Computed values

r2SCAN run on In-Ga-O in the amorphous phase (In:Ga at. ratio 1:5), O atom (bonded to 3 Ga; 2.51 Å from the defect) at an O vacancy (charge 0; the missing O was bonded to 3 Ga; nearest metals Ga at 1.4 Å, Ga at 1.7 Å, Ga at 2.8 Å, Ga at 3.1 Å and Ga at 3.3 Å) (remark: not checked against measurements; a learned potential made the glass; includes a lasting rearrangement of the glass; with the core hole its sign may differ) finished: O 1s binding energy shift without final-state effects, relative to the O average in the defect-free film = 0.28 eV, initial-state O 1s core-level shift (CLS) from the same atom's binding energy in the pristine structure = -0.11 eV